Computed values

cubic Y2O3 (space group Ia-3), interstitial H, charge 0, spin 1/2, about C3 symmetry, nucleus: Y with 6 O at 2.26 to 2.33 Å and 1 H at 2.44 Å, 2.44 Å from the atom with the most spin, mean of 4 alike by PBEsol on HSE06 geometries (remark: this charge is never the stable one; the isotropic part lacks core polarization) → A$_{iso}$(⁸⁹Y) 5.63 MHz, Y-89 axial HFCC b (A∥ = a$_{iso}$ + 2b) -0.25 MHz